Relaxed structures from a DFT study of C on O's site next to Ga on Zr's site in ZrO2 (P21/c); at a 3-fold site of O

They can include metastable forms, forms that only their symmetry keeps from distorting, and reference structures, such as a clean host or a free molecule. Many lattices were held, and may come from another functional. Learned potentials proposed many of the starting structures, and made any amorphous part.

A supercell with the defect (1 C, 1 Ga, 47 O and 23 Zr atoms, charge +1), relaxed in r2SCAN:
72
Lattice="-6.0151 5.2249 5.2704 -6.0151 -5.2249 5.2704 3.43 0 10.5114" pbc="T T T"
O -3.495 0.944 3.487
Zr -1.818 -0.237 3.753
Zr -4.693 -2.84 4.184
Zr -4.691 2.439 4.209
O -2.988 -1.747 4.503
O -1.155 1.299 5.183
O -5.775 -1.268 5.393
O -0.665 -1.274 5.379
O -5.781 3.97 5.421
O -3.918 -3.584 6.199
O -3.936 1.834 6.199
Zr -2.204 -2.403 6.403
Zr -2.109 2.751 6.363
Zr -5.104 0.21 6.804
Zr 0.064 0.19 6.778
Zr -5.205 -5.027 6.86
O -3.364 -0.851 7.068
O -6.729 -3.871 7.785
O -6.71 1.302 7.773
O -1.529 1.32 7.797
O -6.203 -1.359 8.003
O -1.041 -1.328 8.009
O -6.33 3.827 8.01
O -9.491 0.911 8.718
O 0.81 0.874 8.681
O -4.408 0.801 8.76
O -4.669 -4.703 8.888
Zr -7.781 -0.237 9.012
Zr -2.633 -0.216 9
Zr 2.543 -0.194 8.981
Zr -5.538 -2.827 9.437
Zr -5.64 2.345 9.387
O -3.998 3.567 9.532
O -3.747 -1.882 9.611
O -9.045 -1.574 9.955
O -7.141 1.238 10.435
O -1.989 1.308 10.382
O -6.58 -1.3 10.593
O -1.489 -1.232 10.631
O 0.364 1.72 11.293
O -4.763 1.795 11.279
O -4.815 -3.446 11.361
Zr -3.035 -2.421 11.605
Zr -3.031 2.867 11.583
Zr -5.894 0.235 12.008
Zr -0.844 0.247 12.049
O -4.17 -0.835 12.269
O -4.222 4.361 12.312
O 0.846 -0.882 12.365
O -2.385 -3.882 13.026
O -7.446 1.369 13.049
O -2.397 1.388 13.019
O -7.034 -1.339 13.17
O -1.903 -1.353 13.281
O -1.906 3.896 13.276
C -9.798 -0.569 13.894
O -5.187 0.877 13.943
Zr -3.462 -0.207 14.245
Ga -8.029 -0.046 14.314
Zr -6.393 -2.84 14.669
Zr -6.348 2.441 14.682
O -4.682 -1.705 14.961
O -4.649 3.516 14.983
O -2.842 -3.937 15.65
O -7.866 1.306 15.696
O -2.783 1.278 15.662
O -7.476 -1.257 15.873
O -5.588 1.7 16.586
Zr -3.926 -2.39 16.87
Zr -3.939 2.833 16.898
Zr -6.813 0.229 17.338
O -5.152 -0.956 17.683

A supercell with the defect (1 C, 1 Ga, 47 O and 23 Zr atoms, charge +1), relaxed in HSE06:
72
Lattice="-6.0151 5.2249 5.2704 -6.0151 -5.2249 5.2704 3.43 0 10.5114" pbc="T T T"
O -3.486 0.953 3.467
Zr -1.822 -0.242 3.746
Zr -4.691 -2.842 4.186
Zr -4.683 2.436 4.211
O -2.999 -1.735 4.516
O -1.143 1.3 5.177
O -5.787 -1.27 5.399
O -0.68 -1.273 5.386
O -5.787 3.965 5.429
O -3.912 -3.595 6.18
O -3.916 1.808 6.169
Zr -2.208 -2.402 6.396
Zr -2.1 2.738 6.351
Zr -5.099 0.21 6.806
Zr 0.072 0.187 6.782
Zr -5.202 -5.024 6.864
O -3.375 -0.873 7.089
O -6.721 -3.868 7.777
O -6.695 1.303 7.769
O -1.513 1.317 7.789
O -6.214 -1.354 8.01
O -1.05 -1.328 8.017
O -6.341 3.827 8.015
O -4.388 0.828 8.731
O -9.483 0.923 8.701
O 0.822 0.891 8.664
O -4.673 -4.685 8.871
Zr -7.787 -0.238 9.009
Zr -2.631 -0.219 8.998
Zr 2.541 -0.196 8.982
Zr -5.542 -2.822 9.444
Zr -5.633 2.343 9.386
O -4.029 3.6 9.548
O -3.767 -1.854 9.639
O -9.043 -1.572 9.961
O -7.127 1.236 10.427
O -1.977 1.309 10.376
O -6.589 -1.304 10.598
O -1.502 -1.233 10.64
O -4.805 -3.466 11.343
O 0.374 1.705 11.276
O -4.749 1.776 11.26
Zr -3.041 -2.416 11.605
Zr -3.032 2.864 11.589
Zr -5.892 0.238 12.011
Zr -0.836 0.248 12.051
O -4.188 -0.856 12.295
O -4.233 4.336 12.337
O 0.837 -0.898 12.382
O -2.374 -3.884 13.017
O -7.436 1.37 13.041
O -2.385 1.385 13.011
O -7.045 -1.34 13.173
O -1.918 -1.352 13.289
O -1.915 3.897 13.285
C -9.815 -0.554 13.907
O -5.175 0.896 13.923
Zr -3.467 -0.211 14.245
Ga -8.037 -0.045 14.308
Zr -6.39 -2.841 14.671
Zr -6.34 2.439 14.684
O -4.696 -1.686 14.982
O -4.66 3.535 15.005
O -2.832 -3.936 15.642
O -7.849 1.308 15.687
O -2.77 1.278 15.656
O -7.49 -1.262 15.883
O -5.573 1.684 16.57
Zr -3.93 -2.386 16.869
Zr -3.939 2.833 16.898
Zr -6.808 0.233 17.338
O -5.161 -0.966 17.697

A supercell with the defect (1 C, 1 Ga, 47 O and 23 Zr atoms, charge +1), relaxed in PBEsol:
72
Lattice="-6.0151 5.2249 5.2704 -6.0151 -5.2249 5.2704 3.43 0 10.5114" pbc="T T T"
O -3.492 0.941 3.478
Zr -1.819 -0.245 3.75
Zr -4.696 -2.849 4.186
Zr -4.69 2.429 4.206
O -2.995 -1.744 4.506
O -1.148 1.297 5.182
O -5.778 -1.268 5.393
O -0.672 -1.272 5.382
O -5.779 3.97 5.419
O -3.919 -3.586 6.189
O -3.926 1.822 6.181
Zr -2.202 -2.396 6.402
Zr -2.101 2.749 6.353
Zr -5.105 0.217 6.803
Zr 0.063 0.196 6.781
Zr -5.219 -5.013 6.852
O -3.373 -0.861 7.077
O -6.732 -3.864 7.784
O -6.707 1.305 7.771
O -1.525 1.318 7.794
O -6.204 -1.355 8.003
O -1.045 -1.328 8.012
O -6.328 3.83 8.009
O -4.396 0.819 8.744
O -9.487 0.911 8.716
O 0.816 0.881 8.676
O -4.671 -4.69 8.877
Zr -7.778 -0.243 9.011
Zr -2.63 -0.221 8.999
Zr 2.546 -0.202 8.98
Zr -5.541 -2.827 9.44
Zr -5.644 2.338 9.385
O -3.758 -1.865 9.626
O -4.022 3.591 9.555
O -9.038 -1.588 9.941
O -7.138 1.237 10.433
O -1.986 1.308 10.381
O -6.58 -1.299 10.594
O -1.492 -1.229 10.633
O 0.368 1.716 11.288
O -4.753 1.784 11.266
O -4.807 -3.455 11.354
Zr -3.032 -2.412 11.607
Zr -3.028 2.872 11.586
Zr -5.892 0.242 12.01
Zr -0.845 0.253 12.048
O -4.177 -0.843 12.283
O -4.231 4.35 12.326
O 0.843 -0.886 12.37
O -2.382 -3.882 13.028
O -7.44 1.374 13.044
O -2.394 1.387 13.019
O -7.033 -1.345 13.167
O -1.905 -1.356 13.282
O -1.909 3.894 13.276
C -9.815 -0.562 13.913
O -5.18 0.883 13.937
Zr -3.458 -0.217 14.247
Ga -8.033 -0.049 14.306
Zr -6.395 -2.846 14.669
Zr -6.347 2.433 14.686
O -4.689 -1.699 14.969
O -4.655 3.523 14.992
O -2.845 -3.938 15.649
O -7.861 1.311 15.7
O -2.781 1.277 15.662
O -7.479 -1.26 15.882
O -5.581 1.696 16.582
Zr -3.927 -2.38 16.87
Zr -3.937 2.84 16.896
Zr -6.814 0.235 17.339
O -5.154 -0.954 17.684

A supercell with the defect (1 C, 1 Ga, 47 O and 23 Zr atoms, charge +1), relaxed in RPBE:
72
Lattice="-6.0151 5.2249 5.2704 -6.0151 -5.2249 5.2704 3.43 0 10.5114" pbc="T T T"
O -3.5 0.938 3.511
Zr -1.813 -0.238 3.752
Zr -4.695 -2.843 4.184
Zr -4.695 2.44 4.215
O -2.979 -1.758 4.486
O -1.17 1.299 5.189
O -5.763 -1.263 5.391
O -0.65 -1.271 5.373
O -5.774 3.979 5.42
O -3.918 -3.578 6.22
O -3.958 1.867 6.241
Zr -2.201 -2.396 6.402
Zr -2.114 2.759 6.37
Zr -5.107 0.214 6.807
Zr 0.061 0.196 6.778
O -3.353 -0.827 7.047
O -6.733 -3.873 7.789
O -6.724 1.302 7.776
O -1.545 1.322 7.807
O -6.193 -1.366 7.997
O -1.029 -1.326 8.004
O -6.32 3.821 8.007
O -9.498 0.9 8.732
O 0.796 0.854 8.702
O -4.429 0.768 8.794
O -4.669 -4.718 8.914
Zr -7.778 -0.243 9.012
Zr -2.633 -0.219 9.004
Zr 2.546 -0.193 8.983
Zr -5.535 -2.831 9.436
Zr -5.646 2.34 9.387
O -3.968 3.525 9.488
O -3.729 -1.912 9.583
O -9.051 -1.569 9.961
O -7.155 1.234 10.438
O -2.002 1.305 10.391
O -6.571 -1.296 10.585
O -1.476 -1.229 10.627
O 0.358 1.73 11.309
O -4.776 1.82 11.302
O -4.83 -3.419 11.385
Zr -3.032 -2.419 11.604
Zr -3.027 2.872 11.59
Zr -5.891 0.237 12.001
Zr -11.212 0.198 12.137
Zr -0.848 0.252 12.051
O -4.149 -0.808 12.24
O 0.855 -0.868 12.349
O -4.205 4.391 12.282
O -2.395 -3.878 13.032
O -7.45 1.379 13.042
O -2.407 1.393 13.029
O -7.018 -1.348 13.158
O -1.891 -1.355 13.278
O -1.898 3.894 13.277
C -9.799 -0.585 13.874
O -5.202 0.852 13.962
Zr -3.458 -0.209 14.245
Ga -8.034 -0.046 14.307
Zr -6.397 -2.844 14.67
Zr -6.349 2.438 14.68
O -4.669 -1.724 14.939
O -4.632 3.492 14.955
O -2.849 -3.936 15.653
O -7.879 1.308 15.706
O -2.792 1.276 15.667
O -7.462 -1.261 15.88
O -5.596 1.713 16.601
Zr -3.92 -2.389 16.868
Zr -3.937 2.837 16.896
Zr -6.815 0.233 17.34
O -5.148 -0.951 17.672
